Simulation summary

At the r2SCAN+rVV10 level, AuGaSe2 (No. 5) shows a mean Bader charge (Au) of 0.01 e, a mean Bader charge (Ga) of 1.06 e and a mean Bader charge (Se) of -0.53 e. At the DFT (r2SCAN) level, ZnSn(BO3)2 (No. 148) shows a quadrupole coupling size (O) of 5.46 MHz and a highest NQR line (O) of 1.56 MHz. At the r2SCAN+U level, Pu(OH)2Br (No. 11) shows a calculated band gap of 1.74 eV. According to DFT (r2SCAN), SrCu2SeS (No. 63) has an elastic constant (C11) of 117 GPa, an elastic constant (C12) of 39.3 GPa, an elastic constant (C13) of 62.4 GPa, an elastic constant (C22) of 112 GPa, an elastic constant (C23) of 51.9 GPa and an elastic constant (C33) of 90.2 GPa.